{"formula": "CaTiPt2In", "sg": "No. 119", "xc": "LDA", "formation energy per atom [eV per atom]": -0.74}
{"formula": "In3Ga4P6As", "sg": "No. 160", "xc": "HSE06", "calculated direct gap Eg,dir [eV]": 1.520}